Simulation summary

rhombohedral Ga2In2STe3(11-20) slab (#160), 10.4 Å thick layer by GGA-PBEsol → electronic density of states near the Fermi level (within about 0.2 eV) 0.258 states/eV per atom
WCr2 (I4/mmm), (001) surface, 4.4 Å film by SCAN+rVV10 → electronic density of states near the Fermi level (within about 0.2 eV) 0.776 states/eV per atom, spin polarisation of the electronic states near the Fermi level -37.05 %, largest single-site spin moment (m_max) 3.208 μB